r2SCAN gives Mg2MnIr5B2 [P4/mbm] a minimum Ir–B interatomic distance of 2.15 Å, a minimum Mn–Ir interatomic distance of 2.59 Å and a minimum Mg–B interatomic distance of 2.64 Å. r2SCAN predicts that SnAg4Sr [F-43m] has a distance between nearest silver atoms of 2.83 Å, a minimum Ag–Sn interatomic distance of 3.32 Å and a minimum Sr–Ag interatomic distance of 3.32 Å.